DFT results

With r2SCAN+rVV10, we obtain for In,Nb-codoped polar orthorhombic Hf$_{0.5}$Zr$_{0.5}$O$_2$ (Pca2₁) with 12.5% In and 12.5% Nb on the cation sites (zero stress, single Hf$_{12}$Zr$_{12}$In$_4$Nb$_4$O$_{64}$ SQS, single domain, axis 1 ∥ long axis, axis 3 ∥ P (fluorite reference)) (remark: not checked against measurements) a piezoelectric coefficient d$_{33}$ of -2.5 pm/V, a piezoelectric coefficient d$_{31}$ of -6.4 pm/V, a piezoelectric coefficient d$_{32}$ of -2.0 pm/V, a piezoelectric coefficient d$_{15}$ of -4.6 pm/V, a piezoelectric coefficient d$_{24}$ of 7.9 pm/V and a d$_{33}$,f of a substrate-clamped film along the c axis of -4.79 pm/V.

Calculations on an O atom (bonded to 2 Ga and 2 Zn; 2.97 Å from the defect) at an O vacancy holding one H (charge +1; as H on metal; the missing O was bonded to 2 Ga and 1 Zn; nearest metals Ga at 1.8 Å, Zn at 2.3 Å, Ga at 2.3 Å, Zn at 3.1 Å and Ga at 3.1 Å) in amorphous In-Ga-Zn oxide (In:Ga:Zn = 1:3:6) with DFT (r2SCAN) (remark: such values missed their lab check; a learned potential made the glass) yield a ¹⁷O C_Q of -3.23 MHz and a η (EFG) of 0.31.

Calculations on the reaction CH3CHCH* → CH3CCH* + H* on Mo/Si-terminated tetragonal MoSi2(110) with optB88-vdW//rev-vdW-DF2 (remark: not checked against measurements) yield a surface reaction energy ΔE, each adsorbate in its own cell of -0.38 eV.

With LAK on r2SCAN geometries, we obtain for an O atom (bonded to 1 In, 1 Ga and 2 Zn; 3.99 Å from the defect) at interstitial H (charge +1; as a hydroxyl; nearest metals Ga at 2.4 Å, In at 2.6 Å, Zn at 2.8 Å, Ga at 3.2 Å and Zn at 3.3 Å) in amorphous InGaZnO4 of low density (4.75 g/cm³) (remark: such values missed their lab check; a learned potential made the glass) a ¹⁷O C_Q of 1.74 MHz.

With r2SCAN+rVV10, we obtain for HfO$_2$ in the monoclinic P21/c phase with cation-site fractions of 12.5% Al and 6.25% Ge and a compensating O-site vacancy fraction of 3.12% (σ = 0, single SQS configuration, Hf$_{26}$Al$_4$Ge$_2$O$_{62}$) an ECN of Al of 4.9, a mean bond distance of Al to its bonded neighbours of 1.883 Å, an ECN of Hf of 6.4, a mean bond distance of Hf to its bonded neighbours of 2.109 Å, an ECN of Ge of 5.1 and a mean bond distance of Ge to its bonded neighbours of 1.870 Å.

With optB88-vdW//rev-vdW-DF2, we obtain for TaBr$_5$ (Pnma) (remark: not checked against measurements) a formation energy from the elements (from solid Ta and Br₂ gas) of -1.26 eV/atom.

With r2SCAN on HSE06 geometries, we obtain for a single vacancy next to Li at an interstitial site (V$_{\mathrm{Si}}$–Li$_{\mathrm{i}}$) in diamond cubic Si (charge +1, spin 1, about Cs symmetry, nucleus: Si with 4 Si at 2.36 to 2.38 Å, 6.86 Å from the atom with the most spin) a Voronoi spin population of the atom of 0.034 electrons.

With rev-vdW-DF2, we obtain for the reaction Al(CH3CH(CH2)CH3)2(CH3)* → Al(CH3CH(CH2)CH3)(CH3)* + CH3CH(CH2)CH3* on Al-terminated Al3Ta(110) (remark: the saddle has no imaginary mode on a rigid slab; the path may not begin at the reactant's pose) a length of the breaking Al-C bond in the transition state of 2.26 Å, a net Bader charge of the adsorbate at the transition state of -0.63 e and a zero-point energy correction to the forward activation energy of 0.00 eV.

Calculations on gaseous Ta(OtBu)5 with PBE0-D3(BJ) yield a molecular dipole moment of 1.06 D, a HOMO level of -7.10 eV, a calculated H-L gap of 6.84 eV, a zero point energy of 1650.9 kJ mol⁻¹, a molar entropy under standard conditions of pressure, 298 K of 893 J/(mol K) and a strongest IR band position (harmonic) of 1023 1/cm.

With ωB97M(2) with measured sublimation enthalpies and rev-vdW-DF2's formation energy of the solid, we obtain for the reaction 3/2 Al(C2H5)3(g) + 1/2 [RhCl(CO)2]2(g) → RhAl(s) + 1/2 Al(C2H5)Cl2(g) + 2 C2H4(g) + 2 C2H6(g) + 2 CO(g) (remark: the same calculation in ωB97M-V missed its lab check) an enthalpy of reaction at 298 K of -1.85 eV.

Calculations on Ga at an interstitial site (Ga$_{\mathrm{i}}$) in monoclinic ZrO$_2$ (in the lowest-energy configuration along its migration path) with hybrid DFT (HSE06) (remark: a rival form or path lies close; not checked against measurements) yield a ΔV$_{rel}$ (q = +1, E$_F$ = E$_V$) of 12.1 Å³ and a trace of the relaxation volume tensor for q = +1, E$_F$ at the CBM of 11.6 Å³.

Calculations on the etch step (*N)2(*NH)SiBr + H2O(g) → (*N)2SiBr(OH)···*NH2 (H2O adding across the Si-N back bond (to *NH)) on β-Si3N4(0001) with 6.0 NH2 and 6.0 NH per nm² (1.50 nm² cell) with r2SCAN+rVV10 (remark: this method missed its lab check on barriers; a lower path may exist; other bonds change too; the product isn't quite the equation's) yield an E$_a$ (reverse) of 2.68 eV.

Calculations on an O vacancy near the amorphous-Al$_2$O$_3$/bixbyite-In$_2$O$_3$(001) interface (1.2 Å into the amorphous Al2O3 from interface 1, total charge +1, reaction: H in the O vacancy → the vacancy + H on a nearby anion) with hybrid DFT (HSE06) (remark: one path at one site in one model; may include a change elsewhere in the stack; not checked against measurements) yield an E$_a$ (forward) of 1.46 eV, an E$_{TS}$ − E$_{FS}$ of 0.54 eV and a total-energy change from initial to final state of 0.92 eV.

With r2SCAN-D4/SMD//B3LYP-D4 with no outer waters, we obtain for the aqueous conversion of [Co(C2H5O7P2)(H2O)4]⁻ (octahedral, quartet, ligand bound by 2 phosphoryl O, protonated at alcohol O and phosphoryl O) to [Co(C2H5O7P2)(H2O)3]⁻ (trigonal bipyramidal, quartet, ligand bound by 2 phosphoryl O, protonated at alcohol O and phosphoryl O) (balanced by liquid water; ligand, in any protonation state: 1-hydroxyethane-1,1-diphosphonate) (remark: not checked against measurements) a ΔG° at 25 °C of 11.9 kJ mol⁻¹.

With optB88-vdW//r2SCAN+rVV10, we obtain for the reaction O-H* + Hf(NMe2)4 → O-Hf(NMe2)3* + HNMe2 (with further changes of bonds; Hf(NMe2)4 = tetrakis(dimethylamido)hafnium) on a-WO$_3$ surface (4.1 OH nm⁻²) representing the native oxide of tungsten (1.46 nm² supercell) (remark: r2SCAN+rVV10 missed its lab check on barriers; from a constrained structure, not a true saddle; one patch of a glass that a learned potential made) an activation barrier from the adsorbed state of 0.58 eV and a transition-state energy relative to the separated reactants of -1.46 eV.

Calculations on a single vacancy next to H at an interstitial site (V$_{\mathrm{C}}$–H$_{\mathrm{i}}$) in C (Fd-3m) (charge -1, C3v symmetry, local vibrational mode: the 2nd highest of 2, a bend or wag of H across its bond to C, 2-fold degenerate) with DFT (r2SCAN) yield a harmonic frequency of 1388 1/cm and a harmonic frequency from the reduced set of displacements used to compare functionals of 1393 1/cm.

Calculations on interstitial vanadium in VSi$_2$ (P6$_2$22) with DFT-PBEsol (remark: the same calculation in r2SCAN missed its lab check on diffusion in compounds) yield a migration energy E$_m$ (∥ c) of 1.32 eV and an E$_a$ of diffusion along [001], formation energy included, stoichiometric material at 300 °C of 6.91 eV.

With r2SCAN+rVV10 on rev-vdW-DF2 geometries, we obtain for an ordered monolayer of the alcohol C8H18O (R-OH → RO* + ½ H2, R = octyl) on clean cobalt (0001) surface (molecules packed at 3.81 per nm², 1 to a cell) (remark: this kind of calculation missed its lab check; such changes were mostly too negative) a coating-induced work function change of -1.86 eV.

With r2SCAN on HSE06 geometries, we obtain for an O monovacancy (V$_{\mathrm{O}}$) in zincite (ZnO) (charge +1, spin 1/2, about C3v symmetry, nucleus: O with 4 Zn at 1.97 Å, 4.9 Å from the atom with the most spin, mean of 6 alike) (remark: this charge is never the stable one) a ¹⁷O quadrupole coupling constant of 0.03 MHz and a Voronoi spin population of the atom of 0.002 electrons.

Calculations on one Ne atom in hydrogenated amorphous silicon nitride (SiN:H) with 20% H (modelled as Si44N62H26) (at one cell's bottleneck, in a ring of 9 Si and 9 N atoms, centred 1.43 Å from the nearest atom of the undisturbed glass, closest contact Ne to H 1.96 Å) with rev-vdW-DF2 on r2SCAN+rVV10 geometries (remark: not checked against measurements; the glass is a bond-switching model) yield a permeation barrier (highest point on the lowest-barrier path through the glass, relative to the free gas) of 1.04 eV and a migration energy E$_m$ (deepest site to the peak of the lowest-barrier path across the glass) of 1.01 eV.

Calculations on the reaction OH* + Si(nBu)(OH)3 → C4H11O3Si* + H2O (Si(nBu)(OH)3 = butyltrihydroxysilane) on amorphous Al$_2$O$_3$ with 7.2 OH/nm² (1.11 nm² periodic slab, gas held at 10 Pa) with transition-state theory on r2SCAN+rVV10 (remark: this method missed its lab check on sticking probabilities; one patch of a glass that a learned potential made; the slab has a lower form; with estimated vibrations) yield a log10(net TOF / s⁻¹) at 150 °C, without competing reactions of -0.2, a log10(net TOF / s⁻¹) at 250 °C, without competing reactions of 3.0, a log10(net TOF / s⁻¹) at 350 °C, without competing reactions of 3.9 and a log10(net TOF / s⁻¹) at 450 °C, without competing reactions of 3.5.

With optB88-vdW//r2SCAN+rVV10, we obtain for the reaction O-H* + HfCp2Me2 → O-Hf(C5H5)2Me* + CH4 (HfCp2Me2 = bis(cyclopentadienyl)dimethylhafnium) at a full inhibitor layer of acetic acid (bound by AcOH + OH* → C2H3O2* + H2O; 6.7 per nm²), less one molecule per cell, on amorphous HfO$_2$ with 6.7 OH/nm² (1.19 nm² supercell) (remark: not checked against measurements; a surface atom is drawn up, over an unknown barrier; an unconfirmed saddle; one patch of a glass that a learned potential made) a transition-state energy relative to the separated reactants of 0.40 eV, an activation barrier from the adsorbed state of 1.33 eV and a shift of the transition-state energy by the inhibitor, inhibited less uninhibited surface, each at its best site of 0.87 eV.

With DFT (r2SCAN), we obtain for SiO$_2$ (P3$_1$21) (α-quartz phase, under hydrostatic tensile stress) (remark: the structure may change to another form before the highest stress) a length of the most stretched Si–O bond at 10% mean linear strain of 1.698 Å, a length of the most stretched Si–O bond at 12% mean linear strain of 1.725 Å, a length of the most stretched Si–O bond at 14% mean linear strain of 1.753 Å, a length of the most stretched Si–O bond at 16% mean linear strain of 1.781 Å, a length of the most stretched Si–O bond at 18% mean linear strain of 1.810 Å and a length of the most stretched Si–O bond at 18.5% mean linear strain of 1.828 Å.

Calculations on HCl-induced Si–Si bond scission in the silicon model cluster SiH$_2$(SiH$_3$)–SiH$_3$ in the aqueous phase (extra explicit H2O: 3, etchant: 1 mol/L, preassociated, pathway: direct, no adduct) with ωB97M-V/SMD//B3LYP-D4 (remark: this method missed its lab check) yield a reactant-complex free energy at 25 °C, referenced to the free reactants of 28.9 kJ mol⁻¹, a Gibbs energy of the transition state relative to the separated reactants (Si-Cl forms, Si-Si breaks and H transfer, 25 °C) of 126.4 kJ/mol and a ΔG$_{PC}$ relative to isolated reactants (T = 25 °C) of -34.8 kJ mol⁻¹.